When the reaction O-[C4H12NSi]* + Hf(MeCp)2Me2 → O-Hf(MeCp)2Me* + [C4H12NSi]Me (Hf(MeCp)2Me2 = dimethylbis(methylcyclopentadienyl)hafnium) at a full inhibitor layer of bis(dimethylamino)dimethylsilane (bound by SiMe2(NMe2)2 + H* → SiC4H12N* + C2H7N; 2.1 per nm²) on amorphous SiO2 with 4.1×10¹⁴ OH/cm² (A = 1.45 nm² per cell) is calculated with rev-vdW-DF2//r²SCAN+rVV10 (remark: not checked against measurements; one patch of a glass that a learned potential made; the slab has a lower form), the adsorbed-product state energy with respect to the isolated reactants is 0.46 eV and the ΔE_rxn (separated reactants → separated products) is -0.15 eV.

When the initial uptake of tricarbonyl(trimethylenemethane)ruthenium after the inhibitor aniline (100 Pa; a full layer wherever it stays) on bare C54-TiSi2(001) substrate against an amorphous SiO2 substrate with 4.1 × 10¹⁴ OH/cm² (at 10 Pa precursor) is calculated with transition-state theory on r²SCAN+rVV10 (no better than guessing on published processes) (remark: this method missed its lab check on sticking probabilities; first steps on ideal surfaces, not a film's selectivity; one patch of a glass that a learned potential made; the limits are for a further step that takes 1 s or no time; the reference surface relaxed to a lower form; the slab has a lower form; this approach missed its lab check on selectivity; uptake on TiSi2(001) is rough), the lower limit of log10(uptake rate on TiSi2(001) / uptake rate on SiO2) at 250 °C is -33.0, the lower limit of log10(uptake rate on TiSi2(001) / uptake rate on SiO2) at 350 °C is -27.7, the upper bound on log10(r_TiSi2(001)/r_SiO2) at 250 °C is -31.5 and the upper bound on log10(r_TiSi2(001)/r_SiO2) at 350 °C is -24.5.

We ran ωB97M(2)//PBE0-D3(BJ) on the gas-phase reaction BH2Br → BBr + H2 (remark: not checked against measurements) and found that its ΔH_rxn at 298 K is 280.6 kJ mol⁻¹.

When the reaction H* + H* → H2(g) (recombinative desorption) at neighbouring atoms of two dimers in one row (Si-H and Si-H) on H-passivated Si(001)-(2×1) with −3.0% biaxial in-plane strain (A = 2.22 nm² per surface cell) is calculated with transition-state theory on HSE06-D3(BJ)//r²SCAN+rVV10 (remark: r2SCAN+rVV10 missed its lab check on barriers), the log10 of the rate constant in s⁻¹ at 400 °C is -2.7, the log10 of the rate constant in s⁻¹ at 600 °C is 1.2, the log10 of the rate constant in s⁻¹ at 800 °C is 3.7 and the log10 of the rate constant in s⁻¹ at 1000 °C is 5.4.

When R-stacked bilayer MoSe2 halfway between the AbA BcB and AbA CaC stackings (8 GPa pressure applied perpendicular to the layers, first letter is the lowest site, anion sites in capitals) is calculated with HSE06-D3(BJ) on r²SCAN+rVV10 geometries (remark: not checked against measurements; sensitive to the layer spacing, which this method didn't relax), the generalised stacking-fault enthalpy measured from the AbA BcB registry is 83.27 meV per unit cell.

When the reaction O-H* + HfCl4 → O-HfCl3* + HCl at a full inhibitor layer of 3-hexyne (bound by hexyne + H* → C6H11*; 2.8 per nm²), less one molecule per cell, on Cu2O(100) with 5.6×10¹⁴ cm⁻² bridging OH (copper native oxide model) (1.43 nm² supercell, gas pressure 10 Pa) is calculated with transition-state theory on HSE06-D3(BJ)//r²SCAN+rVV10 (remark: not checked against measurements; an unconfirmed saddle; other bonds change too; with estimated vibrations), the log10(k_rev/s⁻¹) at 250 °C is 11.8 and the log10 of the reaction probability at 250 °C is 0.0.

When the jump of one host Ta atom into a neighboring Ta vacancy in tetragonal ditantalum silicide in I4/mcm (jump distance 2.85 Å, fractional displacement (0.33, -0.33, 0)) is calculated with LAK + a wind-force scattering model (remark: the same calculation in r2SCAN missed its lab check; its sign is often wrong in transition metals), the wind effective charge–resistivity product K for current along the hop direction (negative if the atom is pushed with the electrons) is 258 μΩ cm.

When pyridine adsorbate on a bare Ru(0001) slab (coverage 0.99 × 10¹⁴ cm⁻², molecular state) is calculated with vdW-DF2 (remark: the same calculation in r2SCAN+rVV10 missed its lab check), the adsorbate binding energy E_b (more negative = stronger binding) is -0.81 eV.

When the fragmentation of adsorbed CCHCHCHCHC into CHCHCHC and CHC adspecies on Si-terminated Mo3Si(110) is calculated with optB88-vdW//rev-vdW-DF2 (remark: the same calculation in rev-vdW-DF2 missed its lab check), the activation barrier relative to the adsorbed reactant is 1.25 eV.

When P substituting for N (PN) in wurtzite gallium mononitride (charge +1, spin 1/2, about C1 symmetry, nucleus: Ga with 3 N at 1.92 to 1.93 Å and 1 P at 2.23 Å, 2.23 Å from the atom with the most spin) is calculated with HSE (remark: the isotropic part lacks core polarization), the Fermi contact term for ⁶⁹Ga is -53.5 MHz and the Ga-69 dipolar hyperfine constant A_dip (A∥ = A_iso + 2A_dip) is 1.24 MHz.

We ran r²SCAN+rVV10 on the band of the bend of OH bonded to two Al (the 3rd highest in wavenumber of 4 such; 4 modes per cell) at the reacting site after the step O-H* + O-MoF5* → (O)2MoF4* + HF (earlier: MoF6 binds at O-H and loses F as HF) on hydroxylated α-Al2O3(0001), with 15.3 bridging OH per nm² (1.4 nm² cell) (remark: such values missed their lab check in r2SCAN+rVV10; the product may have lower forms) and found that its harmonic wavenumber of the lowest mode in the band is 803 cm⁻¹ and its harmonic vibrational frequency of the band's highest mode is 836 cm⁻¹.

When the reaction HfH3* + F* + H2(g) → HfH4* + HF(g) at a top Hf atom (originally bonded to 6 F) on (100) facet of HfF4 (surface area of 1.52 nm² per cell) is calculated with HSE06-D3(BJ)//r²SCAN+rVV10 (remark: not checked against measurements), the ΔE of ligand uptake is 1.90 eV.

We ran GGA-PBEsol on a B interstitial defect (B_i) in cubic nickel disilicide in Fm-3m (remark: not checked against measurements; the real crystal may never be dilute in its defects) and found that its formation energy above that of the most favorable B site, at the Ni-rich extreme where the formation energy of a native defect falls to zero is 2.01 eV, its formation energy above that of the most favorable B site, at the Si-rich extreme where the formation energy of a native defect falls to zero is 2.60 eV and its relative formation energy of B (most stable site = 0) at chemical potentials midway between the two limits is 1.89 eV.

When SiCl on the (111) surface of iridium is calculated with rev-vdW-DF2, the net charge of the adsorbed species by Bader analysis is 1.07 e, the adsorption-induced work function shift Δφ for a surface area of 1.03 nm² per adsorbate is -0.13 eV and the highest adsorbate normal-mode frequency (harmonic approximation) is 624 cm⁻¹.

We ran HISS on substitutional N at the O site in amorphous InGaZnO4 (O site, d(Ga–O) = 1.83, 1.85 Å and d(Zn–O) = 1.96 Å in the defect-free cell) (remark: a learned potential made the glass; not checked against measurements, and a related check on crystals missed; one site in one model) and found that its incorporation energy of ½N2 into the O vacancy (initial charge 0, final charge -1, Fermi energy at the CBM, negative if exothermic) is -0.52 eV and its incorporation energy of ½N2 into the O vacancy (initial charge +2, final charge -1, Fermi energy at the CBM, negative if exothermic) is -1.12 eV.

When hydrogen transfer from adsorbed N(CH3)2 to the Si-terminated (10-11) surface of hexagonal MoSi2 to form adsorbed CH3NCH2 is calculated with r²SCAN+rVV10//rev-vdW-DF2 (remark: not checked against measurements), the energy of reaction with all species adsorbed separately is -0.21 eV.

We ran harmonic transition-state theory on rev-vdW-DF2 on Al(CH3)3(ads) → Al(CH3)2(ads) + CH3(ads) on F-covered Mo(110), initial F coverage 7.1 atoms nm⁻² (in-plane cell area 1.12 nm²) (remark: this method missed its lab check on clean surfaces' barriers; the layer rearranges into a higher form than its reference, and a lower one may exist; no saddle, as the path falls straight to the products; may be too fast, as any rise to the separated fragments isn't counted) and found that its log₁₀ of the forward rate constant k_f (s⁻¹) at 200 °C is 12.6, its log₁₀ of the forward rate constant k_f (s⁻¹) at 300 °C is 12.7, its log₁₀ of the forward rate constant k_f (s⁻¹) at 400 °C is 12.8 and its log10(s_r) at 300 °C, with s_r the reactive sticking coefficient without blocking by the layer is 0.0.

We ran ωB97M-V//ωB97X-D3(BJ) on the gas-phase dissociation 1,3-C4H6⁺ → CH2CHCHCH + H⁺ (parent molecule: 1,3-butadiene) (remark: not checked against measurements) and found that its ΔE of dissociation at 0 K is 9.46 eV.

We ran r²SCAN+rVV10 on polar orthorhombic (Pca21) HfO2 with Te on 12.5% of the cation sites (no applied stress, random alloy modelled by one Hf28Te4O64 SQS, single-domain, axis convention: 1 the longest axis, 3 parallel to P on the fluorite-referenced branch) (remark: not checked against measurements) and found that its piezoelectric stress coefficient e31 is -1.55 C m⁻², its piezoelectric stress coefficient e32 is -1.06 C m⁻², its piezoelectric stress coefficient e15 is -0.41 C m⁻² and its piezoelectric stress coefficient e24 is 0.62 C m⁻².

When V_O near the a-Al2O3/a-InGaZn4O7 interface (2.1 Å from interface 2 in a-Al2O3, coordinated by 3 Al, E_F at the a-InGaZn4O7 VBM, chemical potential referenced to O2 molecules) is calculated with HSE (remark: one site in one model; not converged with the cell's size; not checked against measurements), the formation energy of the defect with charge q = +1 is 3.66 eV and the formation energy of the defect with charge q = 0 is 5.81 eV.

When C-for-In substitution in a freestanding monolayer of InSe is calculated with HSE (remark: such sites, shapes and spins missed their lab check), the μ_spin, net, at charge +1 is 0.0 μB, the shortest C–Se bond length, charge state +1 is 2.03 angstrom, the net Bader charge of C in the +1 charge state is -0.68 e, the μ_spin, net, at charge 0 is 1 μB, the shortest C–Se bond length, charge state 0 is 1.93 angstrom and the net Bader charge of C in the 0 charge state is -0.74 e.

We ran harmonic transition-state theory on rev-vdW-DF2 on the reaction AlH(Me-amd)* → AlH* + Me-amd* on Al/Co-terminated CoAl(110) (Me-amd: N,N'-dimethylacetamidinate) (remark: this method missed its lab check on barriers) and found that its log₁₀ of the forward rate constant k_f (s⁻¹) at 200 °C is -2.3, its log₁₀ of the forward rate constant k_f (s⁻¹) at 300 °C is -0.1, its log₁₀ of the forward rate constant k_f (s⁻¹) at 400 °C is 1.5 and its log10 of the reverse reaction rate per site in s⁻¹ at unit coverages and 300 °C is 8.5.

When HF-induced splitting of TiF3-OTi(OH)3 (TiO2 model cluster) at its Ti–O bond under aqueous conditions (3 additional explicit waters, etchant concentration 1 mol/L, via initial coordination of the entering group to the metal) is calculated with ωB97M-V/SMD//B3LYP-D4 (remark: this method missed its lab check; rough, as its top isn't a saddle; the metal has fewer neighbors than in many solids, so may react far more easily than its film; the metal may hold too few waters; ωB97M-V's barriers on metals are below measured ones; forms with a further bridge, which can be much lower, were left out), the gas-phase electronic contribution to ΔG‡ at 25 °C is 74.9 kJ mol⁻¹, the continuum solvation contribution to ΔG‡ at 25 °C is -26.0 kJ mol⁻¹, the contribution of the zero-point energy change to the free energy of activation at 25 °C is -0.7 kJ mol⁻¹, the thermal enthalpy term ΔH‡_therm of the Gibbs energy of activation at 25 °C is -0.7 kJ mol⁻¹ and the ΔG‡ − ΔH‡ at 25 °C (entropic term, −TΔS‡) is 0.2 kJ mol⁻¹.

When the reaction Sc(Cp)* → Sc(cyclo[CCHCHCHCH])* + H* on Al/Sc-terminated Al3Sc(111) precovered with 13.8 Al per nm² (in-plane cell area 1.16 nm²) is calculated with optB88-vdW//rev-vdW-DF2 (remark: the same calculation in rev-vdW-DF2 missed its lab check on clean surfaces' barriers; the surface itself rearranges), the E_a of the reverse step, with the products adsorbed apart as the reference is 1.32 eV.

We ran HSE06 ΔSCF on r²SCAN geometries on Ge on In's site in bixbyite In2O3 in Ia-3 (charge +1, on the In site with 6 O at 2.18 Å, atom: In with 6 O at 2.11 to 2.29 Å, 3.3 Å from the defect) (remark: such values missed their lab check, which had only other elements) and found that its In 3d binding energy shift with respect to the corresponding site in the pristine bulk is 0.45 eV and its In 3d binding energy minus its site-averaged value in the defect-free lattice is 0.46 eV.

We ran GGA-PBEsol on the 180° domain wall on (21-30) in wurtzite ZnS (an IDB* with a kink every 2½ cells, whose step moves those kinks, at -2% biaxial strain across the polar axis) (remark: not checked against measurements) and found that its domain wall formation energy (DWE) is 208.7 mJ/m², its areal energy barrier for rigid domain-wall motion by one step is 105.9 mJ/m² and its ΔP across the domain wall is 136.3 μC cm⁻².

When Pb substituting for Al at the Σ5 (210)[001] symmetric tilt grain boundary in fcc Al (one Pb atom per 0.18 nm² of boundary, pulled along its normal at 0 K with the lateral lattice held, 32-site bicrystal 4.0 Å across at its narrowest with boundaries 15 Å apart, strain counted from the clean bicrystal's length, tension positive) is calculated with GGA-PBEsol, the σ_n at ε = 18% is 6.4 GPa.

We ran r²SCAN on an O atom (bonded to 1 In and 2 Ga; 2.37 Å from the defect) at an O vacancy (charge +2; the missing O was bonded to 1 In and 2 Ga; nearest metals In at 2.1 Å, Ga at 2.3 Å, Ga at 2.5 Å, Ga at 2.6 Å and Ga at 3.5 Å) in amorphous oxide with a metal composition of In:Ga:Zn = 2:3:1 (remark: such values missed their lab check; a learned potential made the glass) and found that its electric quadrupole coupling constant C_Q of the O-17 nucleus is 5.68 MHz and its η_Q is 0.27.

We ran ωB97M-V/C-PCM//B3LYP-D4 on acidic Ge–O hydrolysis (cluster: GeCl3-OGeH3, model for: GeO2, etchant: aq. H3O⁺) (3 additional explicit water molecules, 1 M etchant, associative mechanism) (remark: this method missed its lab check) and found that its Gibbs energy change ΔG for forming the prereaction complex from the separated reactants at 25 °C is 49.5 kJ mol⁻¹, its ΔG‡(TS1) vs. separated reactants (Ge–O formation, 25 °C) is 68.3 kJ mol⁻¹, its Gibbs energy change from the separated reactants to the first intermediate (adduct) at 25 °C is 75.0 kJ mol⁻¹, its second-intermediate free energy referenced to the free reactants (adduct, 25 °C) is 79.1 kJ mol⁻¹, its relative Gibbs energy of intermediate 3 (adduct, 25 °C, separated reactants = 0) is 68.5 kJ mol⁻¹ and its relative Gibbs energy of TS4 (Ge-O bond breaking, 25 °C, separated reactants set to zero) is 68.0 kJ mol⁻¹.

When an O interstitial defect (O_i) in alpha-aluminium trifluoride in R-3c is calculated with r²SCAN (remark: the spin is unsure; a lower state may be missing), the number of unpaired electrons in the +1 charge state is 1, the number of unpaired electrons in the 0 charge state is 0.0, the number of unpaired electrons in the -1 charge state is 1, the local magnetic moment on the O atom in charge state +1, within its PAW sphere is 0.59 μB and the local magnetic moment on the O atom in charge state -1, within its PAW sphere is 0.47 μB.

We ran PBEsol at r²SCAN's lattice on the H-W pair (H_i–W_Hf) in monoclinic hafnium(IV) oxide (C1 geometry, q = -1) and found that its d(H–W) at the defect is 1.673 angstrom.

We ran r²SCAN on an In atom (bonded to 6 O; 3.35 Å from the defect) at interstitial H (charge +1; as a hydroxyl; nearest metals Zn at 2.4 Å, In at 2.6 Å, Ga at 2.7 Å, In at 3.1 Å and In at 3.1 Å) in amorphous oxide with a metal composition of In:Ga:Zn = 3:1:1 (remark: not checked against measurements; a learned potential made the glass; without the cell's charged background, about 0.2 eV higher per unit of positive charge; with the core hole its sign may differ) and found that its In 1s BE shift (initial state only) vs. mean In BE of the defect-free film is -0.34 eV and its initial-state In 1s core-level binding energy shift relative to the same atom in the defect-free structure is 0.18 eV.